Calculated properties

[rev-vdW-DF2//r2SCAN+rVV10] clean Mo(110), reaction C4H11OSi* + H2 → SiMe3(OMe) + H* at a full inhibitor layer of methoxytrimethylsilane (bound by SiMe3(OMe) → SiC4H11O* + ½ H2; 2.6 per nm²), 1.54 nm² cell (remark: r2SCAN+rVV10 missed its lab check on layers' densities and losses; a barrierless path may exist; a higher saddle may lie on the way; a lower path may exist; the saddle covers only part of the step): transition-state level, with the zero of energy at the separated reactants = 0.17 eV, largest on-path barrier, referenced to a local minimum along the path = 1.60 eV
[rev-vdW-DF2 on r2SCAN+rVV10 geometries] Si40C44H60 model of a-SiC:H at 42 at% H, reaction Si-Si + HCl → Si-Cl + H-Si of one molecule with one Si-Si bond, at one 2.49 Å bond picked for a low product, with the attacked Si bonded to 1 H, 2 C and 1 Si, and the leaving Si to 3 C and 1 Si at angles of 98°, 107° and 135° to the bond (remark: barely checked against measurements; the glass is a bond-switching model; probably about 0.2 eV too low, to judge by coupled cluster on molecules; the highest of 3 saddles): TS energy (relative to the isolated molecule and bare glass) = 2.11 eV, Ea (from the molecule's lowest state next to the bond) = 1.74 eV
[r2SCAN+rVV10] bare Ru(0001), reaction HfCp(NMe2)3 → Hf(C5H5)(NMe2)2* + NMe2* (HfCp(NMe2)3 = (cyclopentadienyl)tris(dimethylamido)hafnium) at a full inhibitor layer of trimethylamine (bound by NMe3 → C3H8N* + ½ H2; 3.2 per nm²), 1.57 nm² cell (remark: not checked against measurements; from a constrained structure, not a true saddle; the inhibitors move aside, over an unknown barrier): transition-state level, with the zero of energy at the separated reactants = 1.87 eV, activation energy from the adsorbed state = 2.75 eV, shift of the transition-state energy by the inhibitor, inhibited less uninhibited surface, each at its best site = 4.36 eV
[r2SCAN+rVV10] clean W(110), reaction [S]* + MoF6 → F* + [S]MoF5* at a full inhibitor layer of butanethiol (bound by BuSH → C4H9* + S* + ½ H2; 2.7 per nm²), 1.48 nm² cell (remark: not checked against measurements; from a constrained structure, not a true saddle): transition-state level, with the zero of energy at the separated reactants = -0.96 eV, activation energy from the adsorbed state = 1.33 eV